DFT results

C4H8O2S2 in P21/c
functional: r²SCAN+rVV10
electron mass (at 5° from a): 1.0 m_e
electron mass (at 5° from the normal to the ab plane): 2.7 m_e
electron mass (along b): 3.3 m_e

Ni9PtGe2 in P4/mmm
functional: DFT (r2SCAN)
states at the Fermi level: 1.13 per eV per atom

CoIn2La8 in C2/m, monoclinic
functional: DFT (r2SCAN)
net moment: 0.0 μB per atom

MnP-type nickel monosilicide in Pnma, orthorhombic
functional: DFT (r2SCAN)
mean Bader charge (Ni): -0.52 e
mean Bader charge (Si): 0.52 e

FeGa2Pd4Sc in P4/mmm, tetragonal
functional: DFT (r2SCAN)
volume: 15 Å³ per atom

FeIn8Sc2 in P4/mmm, tetragonal
functional: DFT (r2SCAN)
largest spin moment within a sphere: 2.48 μB

GeSeTe in P1, triclinic
functional: r²SCAN+rVV10
mean Bader basin volume (Ge): 18.1 Å³
mean Bader basin volume (Te): 38.5 Å³
mean Bader basin volume (Se): 33.4 Å³

Ba3LaYS6 in R-3c
functional: r²SCAN+rVV10
bulk modulus: 50 GPa

AlCa2Cu4Zn3 in P-4m2, tetragonal
functional: DFT (r2SCAN)
energy of formation: -0.2 eV per atom

S5SbSc7 in Cmcm, orthorhombic
functional: DFT (r2SCAN)
states at Fermi level with spin-orbit coupling: 0.64 per eV per atom

C6H4Cl2N2NiO in P2/c, monoclinic
functional: r²SCAN+rVV10
electron mass within layers: 2.7 m_e
electron density of states mass: 2.7 m_e
effective density of conduction states at 300 K: 1.1e+20 per cm³
distance to the next conduction band of its spin: 0.00 eV
hole mass: 1.6 m_e
hole mass within layers: 1.1 m_e

InO6RuSr2 in Fm-3m, cubic
functional: DFT (r2SCAN)
mean electron mass: 2.20 electron masses

Pt4Rh2W in C2/m, monoclinic
functional: DFT (r2SCAN)
bulk modulus: 287 GPa

CoSn2Y6 in Imm2, orthorhombic, 119Sn Mössbauer spectrum
functional: DFT (r2SCAN)
isomer shift against CaSnO3 or SnO2 (Sn): 1.77 mm/s
quadrupole splitting (Sn): -0.44 mm/s
field gradient Vzz (Sn): 5.25 ×10²¹ V/m²
field gradient's asymmetry (Sn): 0.13

Ba2Bi2Se5 in Ima2, orthorhombic
functional: r²SCAN+rVV10
mean Bader basin volume (Ba): 29.0 Å³
mean Bader basin volume (Bi): 28.0 Å³
mean Bader basin volume (Se): 39.4 Å³

AuPd3Zn8 in C2/m, monoclinic
functional: DFT (r2SCAN)
reflectance (450 nm): 49 %
reflectance (550 nm): 59 %
reflectance (633 nm): 66 %
reflectance (650 nm): 68 %